{"formula": "Ga4As2O9", "sg": "Pbam, orthorhombic", "xc": "HSE06", "computed energy band gap [eV]": 4.90}
{"formula": "Cs3Li2AlAs2Te(001) slab", "sg": "Cmme, orthorhombic", "xc": "r2SCAN+rVV10", "E_vac − E_VBM (semilocal DFT) [eV]": 1.69, "semi-local DFT electron affinity (EA) [eV]": -0.09}